Calculated properties

Au(100) (Fm-3m) with a HfRu(100) (Pm-3m) overlayer, lattice match 2 by r2SCAN+rVV10 -> work of interfacial separation 4.00 J/m², minimum atom–atom distance between film and substrate 2.73 Å, contact potential difference Φ(HfRu) − Φ(Au) -0.844 eV
CaTiO3(100) (Pnma) with a CeO2(110) (Fm-3m) overlayer, lattice match 2 by r2SCAN+rVV10 -> work of interfacial separation 1.26 J/m², minimum atom–atom distance between film and substrate 2.29 Å, interface dipole barrier -1.51 eV
ordered Cd0.2Zn0.8S (I-4), (210) surface plane by r2SCAN meta-GGA -> γ_surf 0.52 J/m²
BaSnF6(10-10) (R-3)/CaTe(100) (Fm-3m) junction by r2SCAN+rVV10 with HSE06 band edges -> valence band step from CaTe to BaSnF6 -6.49 eV, conduction band step from CaTe to BaSnF6 -0.761 eV
CaFI/In2Se3-tet bilayer by HSE06 with r2SCAN's spin-orbit shift -> computed E_g(In2Se3-tet) 1.50 eV, computed E_g(CaFI) 5.25 eV
Gd2O3(110) (Ia-3) with a NdZn(110) (Pm-3m) overlayer by r2SCAN+rVV10 -> minimum atom–atom distance between film and substrate 2.33 Å, interface dipole barrier 1.94 eV
KErS2(10-14) (R-3m)/BaTiO3(210) (P4mm) junction by r2SCAN+rVV10 with HSE06 band edges (remark: 4f levels left out) -> valence band step from BaTiO3 to KErS2 0.844 eV, conduction band step from BaTiO3 to KErS2 0.759 eV
Ge(110) (Fd-3m) with a BaHCl(101) (P4/nmm) overlayer, lattice match 2 by r2SCAN+rVV10 -> work of interfacial separation 0.718 J/m², minimum atom–atom distance between film and substrate 1.55 Å, interface dipole barrier -0.972 eV
Rb2Se2O7 (C2/c), (010) surface by r2SCAN meta-GGA -> γ_surf 0.19 J/m²
MnSb(10-10) (P6_3/mmc) with a BaMoO3(110) (Pm-3m) overlayer by r2SCAN+rVV10 -> minimum atom–atom distance between film and substrate 1.88 Å, contact potential difference Φ(BaMoO3) − Φ(MnSb) -1.31 eV
I-42d CdSnP2(101) on I-42d CuBS2(101), fit 2 by r2SCAN+rVV10 with HSE06 band edges -> valence band step from CuBS2 to CdSnP2 0.380 eV, conduction band step from CuBS2 to CdSnP2 -1.16 eV
WSe2(0001) (P6_3/mmc) with a Ge2ON2(110) (Cmc2_1) overlayer by r2SCAN+rVV10 -> work of interfacial separation 0.350 J/m², minimum atom–atom distance between film and substrate 2.85 Å, interface dipole barrier 0.789 eV
Si2N2O(110) (Cmc2_1) with a Ti5Si3(10-10) (P6_3/mcm) overlayer by r2SCAN+rVV10 (remark: this method failed a lab check: work of separation) -> work of interfacial separation 2.89 J/m²
ScOBr/GeI2 bilayer by HSE06 with r2SCAN's spin-orbit shift -> computed E_g(GeI2) 2.66 eV, computed E_g(ScOBr) 4.83 eV
K2Pt(111) (Fm-3m) with a TaIr3(111) (Pm-3m) overlayer by r2SCAN+rVV10 -> minimum atom–atom distance between film and substrate 2.58 Å, interface dipole barrier 4.13 eV
As2Te3(100) (C2/m)/SnSe2(0001) (P-3m1) junction by r2SCAN+rVV10 with HSE06 band edges -> valence band step from SnSe2 to As2Te3 0.681 eV, conduction band step from SnSe2 to As2Te3 0.0778 eV